Simulation summary

| compound | symmetry | case | measured | theory | result |
|---|---|---|---|---|---|
| rhombohedral V2Mg3Se8 | R-3m | - | - | HSE06 | density 4.105 g/cm³; mean distance to the nearest neighbour 2.322 Å; lattice constant a 7.352 Å; lattice constant c 20.91 Å; mean distance from the Se site to its first shell of neighbours 2.254 Å |
| orthorhombic VIr2HfO8 | C222 | - | - | r2SCAN | density 8.401 g/cm³; mean distance to the nearest neighbour 1.946 Å; lattice constant a 5.518 Å; lattice constant b 9.628 Å; lattice constant c 5.520 Å; mean distance from the Ir site to its 6 nearest neighbours 2.014 Å |
| Hf2ZrSiO8 | Pm | - | - | PBEsol | density 4.536 g/cm³; mean distance to the nearest neighbour 1.859 Å; lattice constant a 6.193 Å; lattice constant b 3.887 Å; lattice constant c 9.190 Å; β of the conventional cell 90.15 ° |
| zinc-blende CoN | - | (110)-plane biaxial strain: +2% | - | r2SCAN | density 6.356 g/cm³; mean distance to the nearest neighbour 1.824 Å; shortest distance from N to its first shell of neighbours 1.824 Å; longest distance from N to its first shell of neighbours 1.850 Å; strain normal to the (110) plane -2.493 % |
| tetragonal Ru2NbTi3 | P4/mmm | - | - | PBEsol | density 8.081 g/cm³; mean distance to the nearest neighbour 2.664 Å; lattice constant a 3.054 Å; lattice constant c 9.663 Å; mean distance from the Ru site to its 13 nearest neighbours 2.799 Å |
| Ca2CoWO6 | Fm-3m | - | - | r2SCAN | density 5.887 g/cm³; mean distance to the nearest neighbour 2.087 Å; lattice constant a 7.790 Å; mean distance from the Ca site to its 12 nearest neighbours 2.754 Å |
| orthorhombic AlTaGe | Cmcm | - | - | r2SCAN | density 9.608 g/cm³; mean distance to the nearest neighbour 2.650 Å; lattice constant a 3.749 Å; lattice constant b 13.99 Å; lattice constant c 3.699 Å; mean distance from the Ta site to its 12 nearest neighbours 2.882 Å |
| trigonal SnMgF6 | P-31c | - | - | r2SCAN | density 4.221 g/cm³; mean distance to the nearest neighbour 1.979 Å; lattice constant a 4.990 Å; lattice constant c 9.376 Å; mean distance from the Sn site to its 6 nearest neighbours 1.980 Å |
| Co8Fe4AlSi3 | Pm-3m | -3% biaxial strain in the (001) plane | - | PBEsol | density 7.860 g/cm³; mean distance to the nearest neighbour 2.384 Å; shortest distance from Fe to its first shell of neighbours 2.365 Å; longest distance from Fe to its first shell of neighbours 2.424 Å; strain normal to the (001) plane 4.966 % |
| monoclinic Pt4MoSe10 | C2/m | - | - | r2SCAN+rVV10 | density 8.552 g/cm³; mean distance to the nearest neighbour 2.522 Å; lattice constant a 12.61 Å; lattice constant b 3.705 Å; lattice constant c 14.01 Å; β of the conventional cell 98.51 ° |
| tetragonal CS2 | P4_2/mnm | - | CS2 (phase not stated): density = 1.5539 g/cm³ (157.5 K) | HSE06+D3 | density 1.359 g/cm³; mean distance to the nearest neighbour 1.541 Å; lattice constant a 5.441 Å; lattice constant c 6.284 Å; mean distance from the S site to its first shell of neighbours 1.541 Å |
| monoclinic Zr2CN | C2/m | - | - | r2SCAN | density 6.878 g/cm³; mean distance to the nearest neighbour 2.309 Å; lattice constant a 10.91 Å; lattice constant b 3.290 Å; lattice constant c 5.696 Å; β of the conventional cell 100.0 ° |